Simulation summary

compound; space group; case; functional; remark; result
Cu2Al3; P-3m1; substrate-free layer, 2 nm thick, parallel to the (0001) plane, 20 atomic layers, both faces Al-terminated and cut 0.95 Å above the next Cu layer, 300 K, current along [11-20]; r²SCAN; "not checked against measurements; magnetic here, unlike the bulk, perhaps spuriously; another spin state competes"; "ballistic electrical conductance per unit transverse length 15.1 G₀/nm; ballistic conductance per unit cross-sectional area 0.587 ×10¹⁵ S/m²; ballistic G/A as a fraction of the bulk value 1.07; electrical conductivity normalized to the bulk value for the same constant relaxation time 0.903; ratio of majority-spin to total ballistic conductance 54 %"
tantalum nitride; P-6m2; substrate-free layer, 1.3 nm thick, parallel to the (0001) plane, 9 atomic layers, both faces Ta-terminated, with 6.7 H atoms/nm² adsorbed in an ordered layer on the top face, 300 K, current along [11-20]; PBEsol on rescaled r2SCAN geometries; "not checked against measurements; a slightly lower magnetic state may exist"; "ballistic electrical conductance per unit transverse length 5.36 G₀/nm; ballistic conductance per unit cross-sectional area 0.321 ×10¹⁵ S/m²; ballistic G/A as a fraction of the bulk value 6.92; electrical conductivity normalized to the bulk value for the same constant relaxation time 5.95"
Al3Hf; I4/mmm; free-standing 0.81 nm thick (101) film, D022 structure, 9 atomic layers, both faces Al-terminated and cut 0.90 Å above the next Al layer, 300 K, current along [1-1-1]; r²SCAN; "not checked against measurements; partly reconstructed from the ideal cut"; "ballistic electrical conductance per unit transverse length 3.00 G₀/nm; ballistic conductance per unit cross-sectional area 0.288 ×10¹⁵ S/m²; ballistic G/A as a fraction of the bulk value 0.595; electrical conductivity normalized to the bulk value for the same constant relaxation time 0.468"
vanadium disilicide; P6222; substrate-free layer, 0.74 nm thick, parallel to the (10-11) plane, 16 atomic layers, both faces Si-terminated and cut 0.60 Å above the next Si layer, 300 K, current along [1-210]; RPBE on rescaled r2SCAN geometries; "not checked against measurements; functionals differ widely on its moments"; "ballistic electrical conductance per unit transverse length 2.71 G₀/nm; ballistic conductance per unit cross-sectional area 0.280 ×10¹⁵ S/m²; ballistic G/A as a fraction of the bulk value 0.672; electrical conductivity normalized to the bulk value for the same constant relaxation time 0.379; ratio of majority-spin to total ballistic conductance 44 %"
zirconium disilicide; Cmcm; substrate-free layer, 4.71 nm thick, parallel to the (010) plane, 31 atomic layers, both faces Si-terminated and cut 2.14 Å above the next Zr layer, 300 K, current along [001]; PBEsol on rescaled r2SCAN geometries; not checked against measurements; "ballistic electrical conductance per unit transverse length 22.8 G₀/nm; ballistic conductance per unit cross-sectional area 0.379 ×10¹⁵ S/m²; ballistic G/A as a fraction of the bulk value 1.00; electrical conductivity normalized to the bulk value for the same constant relaxation time 0.873"
ditungsten nitride; I41/amd; substrate-free layer, 0.21 nm thick, parallel to the (100) plane, 1 atomic layer, 300 K, current along [010]; RPBE on rescaled r2SCAN geometries; not checked against measurements; "ballistic electrical conductance per unit transverse length 2.22 G₀/nm; ballistic conductance per unit cross-sectional area 0.793 ×10¹⁵ S/m²; ballistic G/A as a fraction of the bulk value 0.898; electrical conductivity normalized to the bulk value for the same constant relaxation time 0.679; relative contribution of the higher-conductance spin channel to the ballistic conductance 50 %"
titanium; P63/mmc; substrate-free layer, 0.93 nm thick, parallel to the (0001) plane, 4 atomic layers, 300 K, current along [1-100]; r²SCAN; "not checked against measurements; the relaxation wasn't fully converged; magnetic here, unlike the bulk, perhaps spuriously; functionals differ widely on its moments; very sensitive to the Fermi level"; "ballistic electrical conductance per unit transverse length 5.77 G₀/nm; ballistic conductance per unit cross-sectional area 0.482 ×10¹⁵ S/m²; ballistic G/A as a fraction of the bulk value 0.810; electrical conductivity normalized to the bulk value for the same constant relaxation time 0.668; ratio of majority-spin to total ballistic conductance 72 %"
ditantalum nitride; P-3m1; substrate-free layer, 0.71 nm thick, parallel to the (10-10) plane, 8 atomic layers, both faces Ta-terminated and cut 0.89 Å above the next Ta layer, 300 K, current along [0001]; r²SCAN; "not checked against measurements; magnetic here, unlike the bulk, perhaps spuriously; functionals differ widely on its moments"; "G_ball/W (ΔEF = -0.2 eV) 6.36 G₀/nm; G_ball/W (ΔEF = -0.1 eV) 5.65 G₀/nm; G_ball/W (ΔEF = +0.1 eV) 6.80 G₀/nm; G_ball/W (ΔEF = +0.2 eV) 6.75 G₀/nm"
tantalum arsenide; I41md; substrate-free layer, 0.59 nm thick, parallel to the (001) plane, 4 atomic layers, unlike faces with the top one Ta-terminated, with 8.4 N atoms/nm² adsorbed in an ordered layer on the top face, 300 K, current along the less conductive in-plane <100> axis; r²SCAN; not checked against measurements; "ballistic electrical conductance per unit transverse length 4.44 G₀/nm; ballistic conductance per unit cross-sectional area 0.587 ×10¹⁵ S/m²; ballistic G/A as a fraction of the bulk value 14.4; electrical conductivity normalized to the bulk value for the same constant relaxation time 7.62"
diplatinum silicide; I4/mmm; substrate-free layer, 0.2 nm thick, parallel to the (112) plane, 1 atomic layer, 300 K, current along [11-1]; r²SCAN; not checked against measurements; "ballistic electrical conductance per unit transverse length 2.70 G₀/nm; ballistic conductance per unit cross-sectional area 1.03 ×10¹⁵ S/m²; ballistic G/A as a fraction of the bulk value 1.28; electrical conductivity normalized to the bulk value for the same constant relaxation time 1.25"
titanium disilicide; Fddd; substrate-free layer, 0.87 nm thick, parallel to the (111) plane, with a the shortest axis and c the longest, 14 atomic layers, both faces Si-terminated and cut 0.28 Å above the next Si layer, with 4.4 H atoms/nm² adsorbed in an ordered layer on the top face, 300 K, current along [10-1]; r²SCAN; not checked against measurements; "ballistic electrical conductance per unit transverse length 3.81 G₀/nm; ballistic conductance per unit cross-sectional area 0.340 ×10¹⁵ S/m²; ballistic G/A as a fraction of the bulk value 0.583; electrical conductivity normalized to the bulk value for the same constant relaxation time 0.360"
nickel monoaluminide; Pm-3m; substrate-free layer, 5.06 nm thick, parallel to the (110) plane, 25 atomic layers, 300 K, current along [001]; PBEsol on rescaled r2SCAN geometries; not checked against measurements; "ballistic electrical conductance per unit transverse length 60.2 G₀/nm; ballistic conductance per unit cross-sectional area 0.921 ×10¹⁵ S/m²; ballistic G/A as a fraction of the bulk value 0.926; electrical conductivity normalized to the bulk value for the same constant relaxation time 0.820"
IrSi; Pnma; free-standing 1.94 nm thick (100) film, 21 atomic layers, both faces Si-terminated and cut 1.00 Å above the next Ir layer, 300 K, current along [010]; PBEsol + non-self-consistent spin-orbit coupling on rescaled r2SCAN geometries; not checked against measurements; "ballistic electrical conductance per unit transverse length 15.1 G₀/nm; ballistic conductance per unit cross-sectional area 0.603 ×10¹⁵ S/m²; ballistic G/A as a fraction of the bulk value 0.888; electrical conductivity normalized to the bulk value for the same constant relaxation time 0.632"
PtAl; P213; substrate-free layer, 1.22 nm thick, parallel to the (100) plane, 10 atomic layers, both faces Al/Pt-terminated and cut 0.92 Å above the next Al/Pt layer, with 4.2 N atoms/nm² adsorbed in an ordered layer on the top face, 300 K, current along the less conductive in-plane <100> axis; r²SCAN; "not checked against measurements; the adsorbed layer is unstable against desorbing as molecules"; "G_ball/W (ΔEF = -0.2 eV) 3.38 G₀/nm; G_ball/W (ΔEF = -0.1 eV) 3.24 G₀/nm; G_ball/W (ΔEF = +0.1 eV) 3.28 G₀/nm; G_ball/W (ΔEF = +0.2 eV) 3.87 G₀/nm"
zirconium trialuminide; I4/mmm; substrate-free layer, 0.83 nm thick, parallel to the (101) plane, D023 structure, 17 atomic layers, both faces Al-terminated and cut 0.49 Å above the next Al layer, 300 K, current along [010]; r²SCAN; not checked against measurements; "ballistic electrical conductance per unit transverse length 3.92 G₀/nm; ballistic conductance per unit cross-sectional area 0.367 ×10¹⁵ S/m²; ballistic G/A as a fraction of the bulk value 0.843; electrical conductivity normalized to the bulk value for the same constant relaxation time 0.401"
purple plague; Fm-3m; substrate-free layer, 3.12 nm thick, parallel to the (111) plane, 27 atomic layers, both faces Al-terminated and cut 0.87 Å above the next Au layer, 300 K, current along [1-21]; PBEsol + non-self-consistent spin-orbit coupling on rescaled r2SCAN geometries; not checked against measurements; "ballistic electrical conductance per unit transverse length 22.7 G₀/nm; ballistic conductance per unit cross-sectional area 0.564 ×10¹⁵ S/m²; ballistic G/A as a fraction of the bulk value 0.816; electrical conductivity normalized to the bulk value for the same constant relaxation time 0.616"
ruthenium; P63/mmc; substrate-free layer, 0.68 nm thick, parallel to the (11-20) plane, 5 atomic layers, with 5 O atoms/nm² adsorbed in an ordered layer on the top face, 300 K, current along [1-100]; r²SCAN; "not checked against measurements; magnetic here, unlike the bulk, perhaps spuriously; functionals differ widely on its moments"; "G_ball/W (ΔEF = -0.2 eV) 4.36 G₀/nm; G_ball/W (ΔEF = -0.1 eV) 4.06 G₀/nm; G_ball/W (ΔEF = +0.1 eV) 4.56 G₀/nm; G_ball/W (ΔEF = +0.2 eV) 4.08 G₀/nm"
rhenium; P63/mmc; substrate-free layer, 1.78 nm thick, parallel to the (0001) plane, 8 atomic layers, 300 K, current along [1-100]; RPBE on rescaled r2SCAN geometries; not checked against measurements; "ballistic electrical conductance per unit transverse length 23.5 G₀/nm; ballistic conductance per unit cross-sectional area 1.01 ×10¹⁵ S/m²; ballistic G/A as a fraction of the bulk value 0.918; electrical conductivity normalized to the bulk value for the same constant relaxation time 0.987"
platinum; Fm-3m; substrate-free layer, 0.68 nm thick, parallel to the (111) plane, 3 atomic layers, with 7.5 N atoms/nm² adsorbed in an ordered layer on the top face, 300 K, current along [1-21]; PBEsol + non-self-consistent spin-orbit coupling; not checked against measurements; "ballistic electrical conductance per unit transverse length 8.31 G₀/nm; ballistic conductance per unit cross-sectional area 0.949 ×10¹⁵ S/m²; ballistic G/A as a fraction of the bulk value 0.535; electrical conductivity normalized to the bulk value for the same constant relaxation time 0.395; ballistic conductance relative to the clean film along the same crystal direction 0.609"
tantalum phosphide; I41md; substrate-free layer, 1.14 nm thick, parallel to the (001) plane, 8 atomic layers, unlike faces with the top one Ta-terminated, with 9 F atoms/nm² adsorbed in an ordered layer on the top face, 300 K, current along the less conductive in-plane <100> axis; PBEsol on rescaled r2SCAN geometries; not checked against measurements; "G_ball/W (ΔEF = -0.2 eV) 5.04 G₀/nm; G_ball/W (ΔEF = -0.1 eV) 4.40 G₀/nm; G_ball/W (ΔEF = +0.1 eV) 2.80 G₀/nm; G_ball/W (ΔEF = +0.2 eV) 1.87 G₀/nm"
PdSi; Pnma; free-standing 0.61 nm thick (001) film, 8 atomic layers, both faces Si-terminated and cut 0.73 Å above the next Pd layer, 300 K, current along [100]; r²SCAN; not checked against measurements; "G_ball/W (ΔEF = -0.2 eV) 3.13 G₀/nm; G_ball/W (ΔEF = -0.1 eV) 2.72 G₀/nm; G_ball/W (ΔEF = +0.1 eV) 3.88 G₀/nm; G_ball/W (ΔEF = +0.2 eV) 3.68 G₀/nm"
Ni2Si; Pnma; free-standing 0.74 nm thick (010) film, 4 atomic layers, 300 K, current along [100]; r²SCAN; not checked against measurements; "ballistic electrical conductance per unit transverse length 5.86 G₀/nm; ballistic conductance per unit cross-sectional area 0.614 ×10¹⁵ S/m²; ballistic G/A as a fraction of the bulk value 0.903; electrical conductivity normalized to the bulk value for the same constant relaxation time 0.514"
NbAs; I41md; free-standing 0.69 nm thick (100) film, 4 atomic layers, with 2.4 O atoms/nm² adsorbed in an ordered layer on the top face, 300 K, current along [010]; PBEsol on rescaled r2SCAN geometries; "not checked against measurements; a slightly lower magnetic state may exist"; "G_ball/W (ΔEF = -0.2 eV) 3.67 G₀/nm; G_ball/W (ΔEF = -0.1 eV) 3.27 G₀/nm; G_ball/W (ΔEF = +0.1 eV) 1.92 G₀/nm; G_ball/W (ΔEF = +0.2 eV) 2.71 G₀/nm"
hafnium nitride; Fm-3m; substrate-free layer, 0.68 nm thick, parallel to the (100) plane, 3 atomic layers, 300 K, current along [001]; PBEsol on rescaled r2SCAN geometries; not checked against measurements; "G_ball/W (ΔEF = -0.2 eV) 6.36 G₀/nm; G_ball/W (ΔEF = -0.1 eV) 7.03 G₀/nm; G_ball/W (ΔEF = +0.1 eV) 8.42 G₀/nm; G_ball/W (ΔEF = +0.2 eV) 8.50 G₀/nm"
Pt2Al3; P-3m1; substrate-free layer, 1.48 nm thick, parallel to the (01-12) plane, 21 atomic layers, 300 K, current along [01-1-1]; PBEsol on rescaled r2SCAN geometries; not checked against measurements; "ballistic electrical conductance per unit transverse length 5.88 G₀/nm; ballistic conductance per unit cross-sectional area 0.308 ×10¹⁵ S/m²; ballistic G/A as a fraction of the bulk value 0.690; electrical conductivity normalized to the bulk value for the same constant relaxation time 0.362"
niobium disilicide; P6222; substrate-free layer, 1.13 nm thick, parallel to the (10-11) plane, 29 atomic layers, both faces Si-terminated and cut 0.67 Å above the next Si layer, 300 K, current along [11-2-3]; RPBE on rescaled r2SCAN geometries; "not checked against measurements; partly reconstructed from the ideal cut"; "ballistic electrical conductance per unit transverse length 3.50 G₀/nm; ballistic conductance per unit cross-sectional area 0.238 ×10¹⁵ S/m²; ballistic G/A as a fraction of the bulk value 0.647; electrical conductivity normalized to the bulk value for the same constant relaxation time 0.315"
osmium monosilicide; Pm-3m; substrate-free layer, 2.29 nm thick, parallel to the (110) plane, 11 atomic layers, 300 K, current along [1-10]; PBEsol + non-self-consistent spin-orbit coupling on rescaled r2SCAN geometries; not checked against measurements; "G_ball/W (ΔEF = -0.2 eV) 14.4 G₀/nm; G_ball/W (ΔEF = -0.1 eV) 12.1 G₀/nm; G_ball/W (ΔEF = +0.1 eV) 8.80 G₀/nm; G_ball/W (ΔEF = +0.2 eV) 8.33 G₀/nm"
molybdenum disilicide; I4/mmm; substrate-free layer, 1.13 nm thick, parallel to the (110) plane, 5 atomic layers, with 5.6 Cl atoms/nm² adsorbed in an ordered layer on the top face, 300 K, current along [1-10]; RPBE on rescaled r2SCAN geometries; not checked against measurements; "G_ball/W (ΔEF = -0.2 eV) 4.86 G₀/nm; G_ball/W (ΔEF = -0.1 eV) 4.78 G₀/nm; G_ball/W (ΔEF = +0.1 eV) 5.46 G₀/nm; G_ball/W (ΔEF = +0.2 eV) 5.78 G₀/nm"
niobium phosphide; I41md; substrate-free layer, 1.09 nm thick, parallel to the (112) plane, 10 atomic layers, unlike faces with the top one Nb-terminated, with 3.4 Cl atoms/nm² adsorbed in an ordered layer on the top face, 300 K, current along [1-10]; r²SCAN; "not checked against measurements; magnetic here, unlike the bulk, perhaps spuriously; functionals differ widely on its moments"; "G_ball/W (ΔEF = -0.2 eV) 1.50 G₀/nm; G_ball/W (ΔEF = -0.1 eV) 1.95 G₀/nm; G_ball/W (ΔEF = +0.1 eV) 2.55 G₀/nm; G_ball/W (ΔEF = +0.2 eV) 3.15 G₀/nm"
Al2Sc; Fd-3m; substrate-free layer, 1.69 nm thick, parallel to the (110) plane, 13 atomic layers, both faces Al-terminated, 300 K, current along [1-10]; RPBE on rescaled r2SCAN geometries; not checked against measurements; "G_ball/W (ΔEF = -0.2 eV) 11.7 G₀/nm; G_ball/W (ΔEF = -0.1 eV) 10.6 G₀/nm; G_ball/W (ΔEF = +0.1 eV) 8.85 G₀/nm; G_ball/W (ΔEF = +0.2 eV) 8.15 G₀/nm"
nickel; Fm-3m; substrate-free layer, 2.94 nm thick, parallel to the (100) plane, 17 atomic layers, 300 K, current along [001]; r2SCAN on rescaled PBEsol geometries; not checked against measurements; "ballistic electrical conductance per unit transverse length 58.8 G₀/nm; ballistic conductance per unit cross-sectional area 1.54 ×10¹⁵ S/m²; ballistic G/A as a fraction of the bulk value 0.916; electrical conductivity normalized to the bulk value for the same constant relaxation time 0.875; ratio of majority-spin to total ballistic conductance 33 %"
tantalum; Im-3m; substrate-free layer, 2.96 nm thick, parallel to the (111) plane, 31 atomic layers, 300 K, current along [10-1]; PBEsol on rescaled r2SCAN geometries; "not checked against measurements; functionals differ widely on its moments"; "ballistic electrical conductance per unit transverse length 29.9 G₀/nm; ballistic conductance per unit cross-sectional area 0.789 ×10¹⁵ S/m²; ballistic G/A as a fraction of the bulk value 0.440; electrical conductivity normalized to the bulk value for the same constant relaxation time 0.216"